Crystal  System  Method  Remark  E_act, referenced to an intermediate [eV]  Transition-state energy relative to the separated reactants [eV]  E_a,rev from an intermediate [eV]  Effective barrier with desorption included (largest climb from any state to a later one along the reaction path) [eV]
α-cristobalite SiO2(101) with a single-silanol surface concentration of 4.9 × 10¹⁴ cm⁻²  reaction O-Zr(NEtMe)3* + H2S → O-Zr(NEtMe)2(SH)* + HNEtMe (co-reactant's ligand exchange; following O-H* + Zr(NEtMe)4 → O-Zr(NEtMe)3* + HNEtMe; the grafted Zr is bonded to one O and one OH of the surface), 1.63 nm² surface cell  RPBE//r2SCAN+rVV10  r2SCAN+rVV10 missed its lab check on barriers  0.73  0.34  1.09  0.73